Calculated properties

PBEsol (partly with r2SCAN force constants) + T-matrix and Boltzmann transport run on 3C-SiC, silver-for-silicon substitution, charge q = 0, 2S = 3 (remark: the same calculation in r2SCAN missed its lab check; leaves out scattering by the defect's spin or reorientation; may not be converged in the phonon mesh; from a small supercell, whose images affect the defect strongly) finished: phononic thermal conductivity at 300 K with 1 × 10¹⁷ defects per cubic centimeter = 478 W/m·K, κ_ph (T = 300 K, n_def = 1 × 10¹⁸ cm⁻³) = 453 W/m·K, lattice thermal conductivity (LTC) with 1 × 10^19 defects/cm^3 at T = 300 K = 366 W/m·K, lattice thermal conductivity κ_L (300 K, 1e20 defects/cm³) = 188 W/m·K